Crystal & Space group & System & Functional & Computed widest gap near the Fermi level [eV] & Computed gap between filled and empty levels [eV] \\
\hline
BaTiSi3O9 & P-6c2 & neutral Ti-on-Si antisite, 28-atom cell & r2SCANh & 4.613 & 4.613 \\
In2AlN3 & P3m1 & - & PBEsol & 0.303 & 0.303 \\